{"formula": "LaPt4Zn", "sg": "F-43m", "case": "neutral N interstitial, 24-atom cell", "xc": "GAM", "density of states within about 0.4 eV of the Fermi energy [states/eV per atom]": 0.455}
{"formula": "KPtF6", "sg": "R-3m", "case": "Sr substituting for K, 12.5% Sr", "xc": "HSE06 hybrid DFT", "remark": "doubtful: the cells may be in different spin or electronic states, so their differences needn't come from the stated change", "density of states within about 0.4 eV of the Fermi energy [states/eV per atom]": 0.453}
{"formula": "La5Ru2Au", "sg": "Fmmm", "case": "neutral Ru vacancy, 32-atom cell", "xc": "HSE06 hybrid DFT", "density of states within about 0.4 eV of the Fermi energy [states/eV per atom]": 0.823}
{"formula": "CuPt3Sc2Si4", "sg": "P-4m2", "case": "neutral point defect Si_i, cell size N_atoms = 40", "xc": "DFT (PBEsol)", "density of states within about 0.4 eV of the Fermi energy [states/eV per atom]": 0.353}
{"formula": "GaB4P5", "sg": "R3m", "case": "neutral B vacancy (site 3 of 4), 40-atom cell", "xc": "DFT (PBEsol)", "density of states within about 0.4 eV of the Fermi energy [states/eV per atom]": 0.150}
{"formula": "WC-type RuB", "xc": "HSE06 hybrid DFT", "density of states within about 0.4 eV of the Fermi energy [states/eV per atom]": 0.204}
{"formula": "Zn4Pd2Ba3", "sg": "C2/m", "xc": "BLYP", "density of states within about 0.4 eV of the Fermi energy [states/eV per atom]": 0.597}
{"formula": "Al3CuNiCo", "sg": "P4mm", "case": "point defect Fe_Ni, on 1 of 4 sublattice sites", "xc": "HSE12", "density of states within about 0.4 eV of the Fermi energy [states/eV per atom]": 0.212, "spin polarisation in the vicinity of the Fermi level [%]": -17.33, "net spin magnetisation per cell [Bohr magnetons]": 6.584, "largest local spin magnetic moment μ_spin [Bohr magnetons]": 1.901}
{"formula": "B2 AlRh", "sg": "Pm-3m", "xc": "r²SCAN+D3(BJ)-ATM", "density of states within about 0.4 eV of the Fermi energy [states/eV per atom]": 0.302}
{"formula": "AlNi3Ca2Si4", "sg": "P-4m2", "case": "point defect Sn_Al, on 1 of 4 sublattice sites", "xc": "HISS", "density of states within about 0.4 eV of the Fermi energy [states/eV per atom]": 0.285}
{"formula": "CuAu3Ba2As4", "sg": "C222", "xc": "r²SCAN-L", "density of states within about 0.4 eV of the Fermi energy [states/eV per atom]": 0.360}
{"formula": "tetragonal CuSrO2", "xc": "r²SCAN-L", "density of states within about 0.4 eV of the Fermi energy [states/eV per atom]": 0.195}
{"formula": "In3Pd2", "sg": "P-3m1", "case": "point defect Ni_In (6-fold site), on 1 of 18 sublattice sites", "xc": "BEEF-vdW", "density of states within about 0.4 eV of the Fermi energy [states/eV per atom]": 0.443}
{"formula": "K2ScRuO6", "sg": "Fm-3m", "case": "neutral Sc-on-K antisite, 40-atom cell", "xc": "DFT (PBEsol)", "density of states within about 0.4 eV of the Fermi energy [states/eV per atom]": 0.443}
{"formula": "HfTa2TiSe8", "sg": "Cm", "xc": "r²SCAN+D3(BJ)", "density of states within about 0.4 eV of the Fermi energy [states/eV per atom]": 0.389}
{"formula": "TiZrN", "sg": "C2/m", "case": "neutral point defect N_i, cell size N_atoms = 36", "xc": "HSE03", "density of states within about 0.4 eV of the Fermi energy [states/eV per atom]": 0.460}
{"formula": "C15 Cr2Nb", "sg": "Fd-3m", "case": "point defect Ni_Nb, on 1 of 8 sublattice sites", "xc": "DFT (PBEsol)", "density of states within about 0.4 eV of the Fermi energy [states/eV per atom]": 1.045}
{"formula": "La5Co2Sn", "sg": "Fmmm", "case": "Fe substituting for Co, 1 in 8", "xc": "HSE12s", "density of states within about 0.4 eV of the Fermi energy [states/eV per atom]": 0.816}
{"formula": "Zr6C5O", "sg": "C2/m", "case": "neutral point defect V_C (site 2 of 3), cell size N_atoms = 36", "xc": "r2SCAN meta-GGA", "density of states within about 0.4 eV of the Fermi energy [states/eV per atom]": 0.221}
{"formula": "CuAgPt2Sc4", "sg": "R-3m", "case": "neutral point defect V_Pt, cell size N_atoms = 32", "xc": "r²SCAN+SOC", "density of states within about 0.4 eV of the Fermi energy [states/eV per atom]": 0.636}
{"formula": "ZrSe3", "sg": "P2_1/m", "case": "point defect Zn_Se (site 2 of 3), on 1 of 24 sublattice sites", "xc": "rVV10", "density of states within about 0.4 eV of the Fermi energy [states/eV per atom]": 0.137}
{"formula": "Zr5YN6", "sg": "C2/m", "xc": "r²SCAN+SOC", "density of states within about 0.4 eV of the Fermi energy [states/eV per atom]": 0.286}
{"formula": "Al5CuTi", "sg": "R3m", "case": "point defect Mn_Ti, on 1 of 4 sublattice sites", "xc": "DFT (PBEsol)", "density of states within about 0.4 eV of the Fermi energy [states/eV per atom]": 0.577, "spin polarisation in the vicinity of the Fermi level [%]": -4.96, "net spin magnetisation per cell [Bohr magnetons]": 0.829, "largest local spin magnetic moment μ_spin [Bohr magnetons]": 2.201}
{"formula": "Cu2Au4Ba3", "sg": "C2/m", "xc": "HSE06 hybrid DFT", "density of states within about 0.4 eV of the Fermi energy [states/eV per atom]": 0.327}